Simulation summary

SrCuIn₃ (space group I4mm), (100) face, 6.7 Å film / optPBE-vdW / work function 3.85 eV
Y3CoAl3Sn2 (space group P-62m), (10-10) surface, 18.6 Å film / DFT-PBEsol / work function 3.60 eV
Ag₆Al, (101)-oriented film, about 9 Å thick ({771} on the underlying cubic axes), with Au for the outermost Ag / HISS / work function 4.28 eV
Au₃In₂Sn (space group P2₁/m), (010) face, 5.8 Å film / MS-B86bl / work function 4.20 eV